Computed values

formula, system, functional, remark, result
C substituting for O near the a-SiO2/a-InGaZnO4 interface, 1.2 Å into the amorphous SiO2 from interface 1, r²SCAN, one site in one model; one charge is only metastable; includes a wider rearrangement of the stack; the same calculation in HSE06 missed its lab check, Fermi level above the amorphous InGaZnO4 VBM at which charge states +2 and +1 have equal formation energy 3.25 eV; Fermi level above the amorphous InGaZnO4 VBM at which charge states +2 and -1 have equal formation energy 2.06 eV
interstitial O near the interface of amorphous HfO2 on amorphous InGaZnO4, "3.8 Å into the amorphous HfO2 from interface 1, bonded to 3 Hf at charge +2, bonded to 1 Ga + 2 Hf + 1 In at charge -2", HSE06, one site in one model; a metastable level; the defect moves or rebonds away from this site; its depth differs with its charge; this method missed its lab check, Fermi level above the amorphous InGaZnO4 VBM at which charge states -1 and -2 have equal formation energy 1.08 eV; depth of the (-1/-2) defect level below the conduction band edge of amorphous InGaZnO4 1.55 eV; Fermi level above the amorphous HfO2 VBM at which charge states -1 and -2 have equal formation energy 0.77 eV; depth of the (-1/-2) defect level below the conduction band edge of amorphous HfO2 4.79 eV
carbon on the oxygen site with added fluorine near the interface of a-Al2O3 on a-InGaZnO4, 6.3 Å into the amorphous InGaZnO4 from interface 2, HSE06, one site in one model; one charge is only metastable; the glass itself may hold the carrier; includes a wider rearrangement of the stack; its depth differs with its charge; this method missed its lab check, Fermi level above the amorphous InGaZnO4 VBM at which charge states +5 and +4 have equal formation energy 3.03 eV